Simulation summary

compound  symmetry  system  method  remark  isotropic ⁷³Ge hyperfine constant [MHz]  anisotropic ⁷³Ge hyperfine coupling constant b (A∥ = a + 2b) [MHz]
diamond-cubic Ge  Fd-3m  Mg on Ge's site, at the measured lattice, charge -1, spin 1/2, about Cs symmetry, nucleus: Ge with 3 Ge at 2.42 to 2.44 Å and 1 Mg at 2.51 Å, 4.17 Å from the atom with the most spin, mean of 2 alike  PBEsol on HSE06 geometries  not fully relaxed; probably depends on the cell's size; sensitive to the k-mesh; the isotropic part lacks core polarization  -3.76  -1.53
rutile germania  #136  substitutional Au on the Ge site (AuGe), charge -1, spin 1, about D2h symmetry, nucleus: Ge with 6 O at 1.81 to 1.92 Å, 3.47 Å from the atom with the most spin, mean of 4 alike  DFT-HSE06  the isotropic part lacks core polarization  -3.22  -0.20